According to rev-vdW-DF2//r2SCAN+rVV10, tris(cyclopentadienyl)lanthanum adsorbed on a full inhibitor layer of (dimethylamino)trimethylsilane (bound by SiMe3(NMe2) + H* → SiC3H9* + C2H7N; 2.8 per nm²), less one molecule per cell, on amorphous SiO$_{2}$ with 4.1 OH/nm² (1.45 nm² supercell) (remark: not checked against measurements; one patch of a glass that a learned potential made; the slab has a lower form) has a molecular adsorption energy (negative if bound) of -0.84 eV.
At the rev-vdW-DF2//r2SCAN+rVV10 level, tetrakis(dimethylamido)hafnium adsorbed on a full inhibitor layer of 1-octanethiol (bound by OctSH → C8H17S* + ½ H2; 6.1 per nm²), less one molecule per cell, on bare W(110) slab (1.48 nm² supercell) (remark: not checked against measurements) shows a molecular adsorption energy (negative if bound) of -0.52 eV.
At the HSE06-D3(BJ)//r2SCAN+rVV10 level, butylsilane adsorbed on amorphous HfO2 with 6.7 OH per nm² (1.19 nm² cell) (remark: not checked against measurements; one patch of a glass that a learned potential made) shows a molecular adsorption energy (negative if bound) of -1.05 eV.